First-principles data

Calculations on Ba2Zn4BiP3 in C222 with HSE06 yield a computed electronic band gap of 0.00 eV.

Calculations on PtPdAgAl in P4mm with r²SCAN+SOC (remark: doubtful: it includes the strain energy of another functional's geometry) yield a formation energy from the elements of -0.65 eV/atom.

With optB88-vdW, we obtain for SnZrHf2Se8 in P3m1 an average volume per atom of 26.1 Å^3/atom.

Calculations on Li2KAs in Pmmn with HSE06 yield a formation energy from the elements of -0.68 eV/atom.

Calculations on Pd5NiV2 in I4/mmm with PBEsol yield a net magnetization of 0.29 μB/atom.

Calculations on CuGdOSe in P4/nmm (ε_[100] = +2.25%, uniaxial) with HSEsol yield a computed electronic band gap of 2.23 eV.

Calculations on AlIn5P6 in P3m1 with PET-MAD-S 1.6 (machine-learned potential) yield an average volume per atom of 24.8 Å^3/atom.

Calculations on ordered Rb0.5Na0.5MgBi in P4mm with PET-OMat-S (machine-learned potential) (remark: without LO-TO splitting) yield a top zone-centre optical mode of 235 1/cm.

Calculations on NiAlF6 in R-3 (lattice fixed to that of CrNiF6) with LDA yield a mean density of states in a window of roughly ±0.2 eV centred on E_F of 0.656 states/eV per atom, an electron spin polarization in an energy window around E_F of 92.53 % and a max. atomic spin moment m_s of 0.747 μB.

With SevenNet-l3i5 (machine-learned potential), we obtain for LiCsGeF6 in P312 ((0001) in-plane biaxial strain of -3%) a min. optical phonon freq. at Γ (imag. as negative) of 52.48 1/cm.

Calculations on SnAcMgBr in R-3m with HSE06+D3(BJ) yield an average electron effective mass of 0.44 m_0.

Calculations on La2CoRh2Ni in C2/m with PBEsol yield a computed electronic band gap of 0.00 eV.